According to SOGGA, Ir5Mo4Mg(110) in P4/mmm, tetragonal (7.8 Å film) (remark: doubtful) has an average DOS within approximately ±0.2 eV of the Fermi level of 0.908 states/eV per atom.

According to DFT-HSE06, a neutral missing Cu atom (VCu) in Sn2Ni3CuSb in Cm, monoclinic (35-atom cell) has an average DOS within approximately ±0.4 eV of the Fermi level of 0.322 states/eV per atom.

According to DFT-r2SCAN, Zn2Cu4Y in I4/mmm, tetragonal has a formation energy from the elements of -0.24 eV/atom.

At the DFT-PBEsol level, a neutral Au-on-Zr antisite (AuZr) in A15 AuZr3 in Pm-3n, cubic (32-atom cell, Zr-rich) shows a formation energy of 1.43 eV.

According to r2SCAN+D3(BJ), the (010) surface of Rb2PdO2 in Cmc21 (22.3 Å film) has a surface energy γ of 0.82 J/m2.

At the MEAM (force field) level, CoFeMn2(11-20) in R3m, rhombohedral (7.3 Å film) shows a surface energy γ of 1.84 J/m2.

According to DD-RSH-CAM, Ru substituting for Ti in BaTiO3 in Amm2 (1 in 6) has a M_tot per cell of 2 μ_B and a largest single-site spin moment (m_max) of 1.619 μ_B.

At the DFT-r2SCAN level, a neutral missing Se atom (VSe) in AlHf4C2Se in P-6m2, hexagonal (32-atom cell) shows an average DOS within approximately ±0.4 eV of the Fermi level of 0.268 states/eV per atom.

According to rMS-RPBEl, Al3WMo2O12 in C2/m, monoclinic (remark: doubtful: it includes the strain energy of another functional's geometry) has a formation energy from the elements of -2.22 eV/atom.

At the PET-OMat-S (machine-learned potential) level, AlAg3Ba4 in Pmm2, orthorhombic shows a Hill-averaged shear modulus G_H of 8.60 GPa, a Young's modulus E in the Hill approximation of 22.51 GPa, a highest phonon frequency at q = 0 for the cell used in the calculation of 180.8 cm^-1, a polycrystalline Poisson's ratio ν (Hill average) of 0.309, a longitudinal acoustic velocity (polycrystalline average) of 2.494 km s⁻¹ and a v_t (polycrystal) of 1.311 km s⁻¹.

According to PET-OMat-S (machine-learned potential), GaHf2C in P6_3/mmc, hexagonal has a lowest q = 0 optical phonon frequency ν_opt (minus sign if imaginary) of 48.19 cm^-1.

At the DFT-r2SCAN level, a neutral Sb-on-As antisite (SbAs) (site 3 of 4) in Ga4BAs4Sb in R3m, rhombohedral (40-atom cell) shows a mean outward displacement of first-shell atoms from the defect site of 0.116 Å and a largest atomic shift in the host crystal of 0.133 Å.

At the DFT-HSE06 level, CsKPH in P3m1 shows a computed bandgap of 1.67 eV.

According to DFT-PBEsol, a neutral missing Se atom (VSe) (site 1 of 3) in BiAg3Se4 in Pmn2_1, orthorhombic (32-atom cell) (remark: doubtful: the cells may differ in a second way, such as a distortion that only some of them made, so their differences needn't come from the stated change) has an average DOS within approximately ±0.4 eV of the Fermi level of 0.513 states/eV per atom.

According to DFT-PBEsol, Cu2Pd6Ge in P-62m, hexagonal (remark: without LO-TO splitting) has an ω_max(Γ) of 237 cm^-1.

At the DFT-HSE06 level, a neutral As-on-Te antisite (AsTe) in Cu3AsTe4 in I-42m, tetragonal (32-atom cell, from the pure elements) (remark: doubtful: it includes the strain energy of another functional's geometry) shows a formation energy of 0.71 eV.

According to DFT-PBEsol, NH4At(110) in P-43m, cubic (9.2 Å film) has an ionization energy of 4.84 eV.

According to DFT-HSE06, a P dopant on an As site (PAs) (site 2 of 2) in Ga4In4As3Sb5 in P1, triclinic (1 in 6) has a computed maximum bandgap in the neighbourhood of the Fermi energy of 0.305 eV and a computed highest occupied to lowest unoccupied eigenvalue gap of 0.305 eV.

At the EAM (force field) level, Pt3Ni3Co4 in Cmmm, orthorhombic shows a Hill-averaged shear modulus G_H of 57.25 GPa, a Young's modulus E in the Hill approximation of 156.8 GPa, a highest phonon frequency at q = 0 for the cell used in the calculation of 276.0 cm^-1, an enthalpy of mixing ΔH_mix from the I4/mmm end members Co2Pt3 and Co2Ni3 of -66.78 meV per atom, a polycrystalline Poisson's ratio ν (Hill average) of 0.369 and a longitudinal acoustic velocity (polycrystalline average) of 4.454 km s⁻¹.

According to DFT-PBEsol, a S dopant on a Cl site (SCl) (2-fold site) in a sheet of plutonium(III) chloride (1 in 24) (remark: doubtful) has a work function φ of 5.64 eV.

At the DFT-r2SCAN level, ordered Mo0.25W0.75Rh2 in Cm, monoclinic shows an average DOS within approximately ±0.4 eV of the Fermi level of 0.698 states/eV per atom and an enthalpy of mixing ΔH_mix from the Cmcm end members MoRh2 and WRh2 of -0.141 meV per atom.

According to DFT-PBEsol, Co substituting for Nb in NbS in P-3m1 (1 in 18) has an average DOS within approximately ±0.4 eV of the Fermi level of 0.580 states/eV per atom.

According to DFT-r2SCAN, a Zn dopant on a Pt site (ZnPt) in Cr3Si-type PtMo3 (1 in 8) has an average DOS within approximately ±0.4 eV of the Fermi level of 0.910 states/eV per atom.

At the DFT-HSE06 level, PdSrF6 in R-3, rhombohedral shows a computed maximum bandgap in the neighbourhood of the Fermi energy of 4.570 eV and a computed highest occupied to lowest unoccupied eigenvalue gap of 4.570 eV.

At the DFT-HSE06 level, the (100) surface of NaAgF2 in C2/m (13.6 Å film) shows an ionization energy of 6.85 eV.

According to DFT (LDA), TcNa2I6 in R-3, rhombohedral has an average DOS within approximately ±0.2 eV of the Fermi level of 1.182 states/eV per atom.

According to AM05, Ba2SiSe3S2 in Cm, monoclinic (remark: doubtful: it includes the strain energy of another functional's geometry) has an enthalpy of mixing ΔH_mix from the Cm end members Ba2SiSe5 and Ba2SiS5 of 13.88 meV per atom.

According to OFR2, NbTi2C in C2/m, monoclinic has an average DOS within approximately ±0.2 eV of the Fermi level of 0.873 states/eV per atom and a mean carrier speed at the Fermi energy of 2.926 10⁵ m/s.

According to DFT-HSE06, a neutral missing Ir atom (VIr) in CuIrBa2 in R3m, rhombohedral (28-atom cell, from the pure elements) (remark: doubtful: it includes the strain energy of another functional's geometry) has a formation energy of 0.47 eV.

At the DFT-r2SCAN level, a Br dopant on a N site (BrN) (site 2 of 2) in Al8C3N4 in R-3m, rhombohedral (8.33% Br) shows a cell parameter a of 3.263 Å, a cell length c of 56.60 Å, an average nearest-neighbor distance at the 4-coordinate dopant site of 2.506 Å and a volumetric strain based on volume per atom of 5.098 %.

According to DFT-r2SCAN, In substituting for Ge in Ni9Ge2As in P4/mmm (1 in 8) (remark: doubtful: the average over energy may be far from the value at the Fermi level itself, and can even change the other way) has an average DOS within approximately ±0.4 eV of the Fermi level of 0.652 states/eV per atom.

According to DFT-PBEsol, Ag2Mg6Sr in P4/mmm, tetragonal has an average DOS within approximately ±0.4 eV of the Fermi level of 0.426 states/eV per atom.